When Li3LaO3 in P21/m is calculated with r2SCAN, the formation energy is -2.48 eV per atom.
When hexagonal Ca1 N2 Ta1 in P63/mmc, hexagonal is calculated with r2SCAN, the current spin polarisation (positive for majority spin) is 0.0 %.
We ran r2SCAN on YMgGa in P-62m and found that its −ε′/ε″ (250 nm) is 0.37, its optical reflectivity at a wavelength of 250 nm is 48 % and its light transmittance τv of a layer of thickness 10 nm under daylight illumination is 18 %.
When monoclinic Na1 O3 Rb1 Si1 in P21, monoclinic is calculated with a learned potential, harmonic, on a structure that the potential relaxed and DFT didn't, the lowest Γ-point optical phonon frequency from a machine-learned potential (negative if imaginary) is 63 cm^-1, the highest Γ-point phonon frequency without LO-TO splitting (machine-learning potential) is 1038 cm^-1, the lowest vibrational wavenumber among modes that double the unit cell (machine-learned force field, negative when imaginary) is -26 cm^-1, the largest imaginary phonon frequency from a machine-learning potential (given as negative, 0 if none) is -26 cm^-1 and the maximum phonon frequency (machine-learning potential) is 1111 cm^-1.
We ran r2SCAN on hexagonal Al1 La2 in P63/mmc, hexagonal and found that its ρ is 5.52 g cm⁻³, its decomposition energy (negative if stable) is 46 meV per atom, its atomisation energy per atom is 4.10 eV per atom and its D(EF) is 1.13 per eV per atom.
We ran linear response in PBEsol on cubic Ca2 Ga1 Tl1 in Fm-3m, cubic and found that its electron-phonon coupling parameter λel-ph is 0.52.
We ran r2SCAN on monoclinic Ca1 H1 Nb1 O4 in Pc, monoclinic and found that its formation energy is -2.73 eV per atom.
Experimentally, Nb3Sb (Pm-3n) has a density of 9.126 g/cm³ (β-W). When Nb3Sb in Pm-3n is calculated with r2SCAN, the ρ is 9.03 g cm⁻³, the decomposition energy (negative if stable) is -157 meV per atom, the atomisation energy per atom is 5.82 eV per atom and the D(EF) is 0.33 per eV per atom.